Calculated properties

Th<sub>2</sub>Tc<sub>3</sub>Ga in #63 was studied in r²SCAN with the coupling to phonons, where its Sommerfeld coefficient γ in r2SCAN equals 25.48 mJ/(mol K²). Li<sub>2</sub>PdH<sub>3</sub> in #71 was studied in r²SCAN with the coupling to phonons, where its Sommerfeld coefficient γ in r2SCAN equals 3.03 mJ/(mol K²). Within r²SCAN with the coupling to phonons, Hf6RuSb2 in P-62m is found to have a Sommerfeld coefficient γ in r2SCAN of 22.82 mJ/(mol K²). Li2CdB2 in P-6m2 was studied in r²SCAN with the coupling to phonons, where its Sommerfeld coefficient γ in r2SCAN equals 3.12 mJ/(mol K²). Within r²SCAN with the coupling to phonons, BaHg in #221 is found to have a Sommerfeld coefficient γ in r2SCAN of 4.76 mJ/(mol K²). ThBi<sub>3</sub> in #221 was studied in r²SCAN with the coupling to phonons, where its Sommerfeld coefficient γ in r2SCAN equals 8.93 mJ/(mol K²). Hg<sub>3</sub>Tl in #221 was studied in r²SCAN with the coupling to phonons, where its Sommerfeld coefficient γ in r2SCAN equals 6.34 mJ/(mol K²). Within r²SCAN with the coupling to phonons, Nb<sub>12</sub>Ge<sub>3</sub>Sb in #202 is found to have a Sommerfeld coefficient γ in r2SCAN of 125.13 mJ/(mol K²). ThPd2Ge2 in I4/mmm was studied in r²SCAN with the coupling to phonons, where its Sommerfeld coefficient γ in r2SCAN equals 7.34 mJ/(mol K²). HfNbSi in #62 was studied in r²SCAN with the coupling to phonons, where its Sommerfeld coefficient γ in r2SCAN equals 5.13 mJ/(mol K²). Within r²SCAN with the coupling to phonons, PtPb4 in P4/nbm is found to have a Sommerfeld coefficient γ in r2SCAN of 11.69 mJ/(mol K²). Within r²SCAN with the coupling to phonons, LiTc<sub>3</sub>Pd<sub>2</sub> in #187 is found to have a Sommerfeld coefficient γ in r2SCAN of 28.42 mJ/(mol K²).